KTlTeO3 (P-3, #147) was studied in r2SCAN, where its volume equals 20.8 Å³/atom.

Rb3CePa2O9 (P-3m1) was studied in r2SCAN, where its formation energy equals -3.08 eV/atom.

Na2CuP4O12 (C2/c) was studied in r2SCAN, where its magnetisation equals 0.048 T.

TiTaSn (I4/mmm, #139) was studied in r2SCAN, where its field gradient Vzz (Ti) equals -4.02 ×10²¹ V/m², its field gradient's asymmetry (Ti) equals 0.00, its quadrupole coupling size (Ti) equals 24.0 MHz, its highest NQR line (Ti) equals 5.15 MHz, its field gradient Vzz (Ta) equals -16.3 ×10²¹ V/m² and its field gradient's asymmetry (Ta) equals 0.34.

CsZnVP6O18 (P1, #1) was studied in HSE06, where its theoretical least direct gap equals 3.53 eV.

Y2ZrIr2In3 (Amm2, #38) was studied in r2SCAN, where its permittivity at 633 nm (ε1) equals -1.8 and its permittivity at 633 nm (ε2) equals 21.

Within r2SCAN, Sc3Cu8Ga (R3m, #160) is found to have a nearest neighbours (Cu–Cu) of 2.44 Å, a nearest neighbours (Sc–Cu) of 2.81 Å and a nearest neighbours (Cu–Ga) of 2.82 Å.

CoPd2Ag (P4/mmm, #123) was studied in r2SCAN, where its plasma frequency equals 4.69 eV, its rms Fermi velocity equals 4.26 ×10⁵ m/s, its resistivity times mean free path equals 11.4 ×10⁻¹⁶ Ω m², its lowest plasma frequency equals 3.26 eV, its highest plasma frequency equals 5.26 eV and its resistivity times mean free path along best axis equals 9.17 ×10⁻¹⁶ Ω m².

Within r²SCAN+rVV10, La4Te7 (P-42m, #111) is found to have an elastic constant (C11) of 101 GPa, an elastic constant (C12) of 28.7 GPa, an elastic constant (C13) of 33.8 GPa, an elastic constant (C33) of 96.6 GPa, an elastic constant (C44) of 26.2 GPa and an elastic constant (C66) of 24.8 GPa.

Within HSE06, ZnSb2 (P43212, #96) is found to have a theoretical least direct gap of 1.42 eV, a theoretical band gap with spin-orbit coupling of 1.23 eV and a theoretical least direct gap with spin-orbit coupling of 1.30 eV.

Sc12Co6Cu (Im-3, #204) was studied in r2SCAN, where its plasma frequency equals 1.69 eV, its rms Fermi velocity equals 1.64 ×10⁵ m/s, its resistivity times mean free path equals 33.9 ×10⁻¹⁶ Ω m² and its spin polarisation of current equals -9 %.

Within r²SCAN+U, V(SO4)F (P-1) is found to have a mean Bader charge (V) of 2.11 e, a mean Bader charge (S) of 4.13 e, a mean Bader charge (O) of -1.38 e and a mean Bader charge (F) of -0.71 e.

Within r²SCAN+rVV10, C15H12F3N3 (P-1, #2) is found to have an electrons per atom (filled shells, F 2p) of 5.1 and a band centre from the valence band top (filled shells, F 2p) of -6.82 eV.

Within r2SCAN, Ca3RhZn8 (R3m) is found to have a permittivity at 633 nm (ε1) of -6.8 and a permittivity at 633 nm (ε2) of 19.

Within r2SCAN, Na3SiH7 (C2/m, #12) is found to have an electron mass (at 14° from [10−1]) of 0.37 m_e, an electron mass (along b) of 0.43 m_e and an electron mass (at 22° from the normal to the ab plane) of 0.79 m_e.

Within r2SCAN, Ag2Au3Ga2 (C2/m, #12) is found to have a resistivity times mean free path along worst axis of 14.8 ×10⁻¹⁶ Ω m².

Within r²SCAN+rVV10, KAgPuSe3 (Cmcm, #63) is found to have a nearest neighbours (Ag–Se) of 2.58 Å, a nearest neighbours (Pu–Se) of 2.85 Å and a nearest neighbours (K–Se) of 3.29 Å.

Within r2SCAN, CoCr2SeS3 (Imm2, #44) is found to have an energy above hull of 10 meV/atom, a cohesive energy of 4.17 eV/atom and a density of 4.44 g/cm³.

Within r²SCAN+rVV10, Eu3InO (Pm-3m, #221) is found to have an elastic constant (C11) of 80.3 GPa, an elastic constant (C12) of 39.5 GPa and an elastic constant (C44) of 31.3 GPa.

KTlSr2Br6 (R3, #146) was studied in r²SCAN+rVV10, where its nearest neighbours (Sr–Br) equals 3.00 Å, its nearest neighbours (K–Br) equals 3.24 Å and its nearest neighbours (Tl–Br) equals 3.29 Å.

CoNi2Pt8 (C2/m, #12) was studied in r2SCAN, where its theoretical band gap equals 0.00 eV.

CsRb2BiI6 (R3) was studied in r²SCAN+rVV10, where its volume equals 52.2 Å³/atom.

Within r2SCAN, Rb4NaPu3O12 (Im-3m, #229) is found to have a net magnetic moment of 0.15 μB/atom.

Within r2SCAN, Sc4NiSi8 (Pmm2, #25) is found to have a field gradient Vzz (Ni) of -0.81 ×10²¹ V/m², a field gradient's asymmetry (Ni) of 0.83, a quadrupole coupling size (Ni) of 3.16 MHz and a highest NQR line (Ni) of 1.75 MHz.

Within r²SCAN+U+rVV10, WTeBr9 (P21/m, #11) is found to have a hole mass (along b) of 1.1 m_e, a hole mass (at 8° from [101]) of 2.9 m_e and a hole mass (at 15° from [10−1]) of 13 m_e.

YSc2In3Se6 (C2/m, #12) was studied in r²SCAN+rVV10, where its gap slope with pressure equals -121 meV/GPa, its theoretical gap slope with log volume equals 5.54 eV, its theoretical least direct gap slope with log volume equals 2.30 eV and its hydrostatic bulk modulus equals 45.8 GPa.

Within r2SCAN, Sc4In3Ge (Pmm2, #25) is found to have a field gradient Vzz (Ge) of -4.15 ×10²¹ V/m², a field gradient's asymmetry (Ge) of 0.18, a quadrupole coupling size (Ge) of 19.6 MHz and a highest NQR line (Ge) of 3.27 MHz.

BaBi2Al4O12 (I4/m, #87) was studied in HSE06, where its theoretical band gap equals 3.34 eV.

Na2N2O3·H2O (Pbcm) was studied in r2SCAN, where its hole mass (along c) equals 2.1 m_e, its hole mass (along b) equals 8.6 m_e and its hole mass (along a) equals 24 m_e.

Fe5RhPt4 (Pmmm) was studied in r2SCAN, where its largest spin moment within a sphere equals 3.34 μB.

Na2AgPaBr8 (P2/m, #10) was studied in r²SCAN+rVV10, where its mean Bader charge (Na) equals 0.88 e, its mean Bader charge (Ag) equals 0.51 e, its mean Bader charge (Pa) equals 2.43 e and its mean Bader charge (Br) equals -0.59 e.

Within r²SCAN+rVV10, Ra2SiPo2S2 (P21/m) is found to have a formation energy of -1.45 eV/atom.